At the r2SCAN with HSE06 band edges level, the F_S defect in 4H-zinc sulfide (Wyckoff site 2b, x = 1/3, y = 2/3, z = 0.44) shows an ε(−/+) − Ev of 2.56 eV and an Ec − ε(−/+) of 0.84 eV.